Simulation summary

Task: estimate the r2SCAN+rVV10 result for AlZn<sub>2</sub>SbN<sub>4</sub> (Pc).
Answer: density 5.76 g/cc and E<sub>coh</sub> 4.11 eV per atom

Q: What does DFT-r2SCAN give for Al<sub>7</sub>Zn<sub>8</sub>SbAs<sub>8</sub>S<sub>8</sub> (R3m)?
A: The density is 4.02 g/cc, the E<sub>compound</sub> − E<sub>competing</sub> phases is 64 meV atom⁻¹ and the E<sub>coh</sub> is 3.39 eV per atom.

Q: What does DFT-r2SCAN give for ScTaN (P63mc)?
A: The density is 9.37 g/cc, the E<sub>compound</sub> − E<sub>competing</sub> phases is 302 meV atom⁻¹, the E<sub>coh</sub> is 6.75 eV per atom and the electronic DOS g(E<sub>F</sub>) is 0.56 per eV per atom.

Task: estimate the r2SCAN+rVV10 result for InPb<sub>5</sub>Cs<sub>6</sub>Br<sub>18</sub> (P1).
Answer: density 4.82 g/cc, E<sub>compound</sub> − E<sub>competing</sub> phases 32 meV atom⁻¹ and E<sub>coh</sub> 3.10 eV per atom